Compound & Symmetry & System & Functional & Remark & Result \\
\hline
AsIn₄P₃ & P4̄3m & interstitial chromium (Crᵢ), ordered structure, atoms exchanged with the bulk elements & r²SCAN+rVV10 with HSE06 band edges & a lower state may be missing; not checked against measurements & formation energy with Fermi level in mid gap 1.07 eV; most stable charge with Fermi level in mid gap 1 e \\
glassy Zn₂SiO₄ & - & reaction Si-O + H2O → Si-OH + H-O of one molecule with one Si-O bond, scission of one typical 1.66 Å bond, first shell of attacked Si: 4 O, of departing O: 2 Si + 1 Zn, O-centered angles involving this bond 120° and 121° & r²SCAN+rVV10 & this method missed its lab check on reaction energies; a learned potential made the glass; other bonds change too; the search is unsure in glasses with a metal; includes a lasting rearrangement of the glass & free energy of reaction (each gas at 1 bar, 25 °C) 1.10 eV; free energy of reaction (each gas at 1 bar, 400 °C) 1.78 eV; free energy of reaction (each gas at 1 bar, 900 °C) 2.66 eV \\